Computed values

At the DFT-r2SCAN level, CaPt4In6 (P-6m2) shows a volume of 20.8 A^3/atom. According to DFT-r2SCAN, Ca2RhPd3As4 (P-4m2) has a color coordinate L* of 77, an a* coordinate in CIELAB color space of 2, a CIELAB b* (+ yellow, − blue) of 22 and a chroma C* of 22.